Simulation summary

Calculations on Ni2NbTa (space group P4/mmm) with DFT-PBEsol yield a phonon-limited in-plane resistivity ρab at 300 K of 16.37 μΩ·cm, a 300 K lattice-scattering resistivity along c of 14.47 μΩ·cm, an EPC constant λ of 0.603 and an electron MFP at 300 K of 4.325 nm.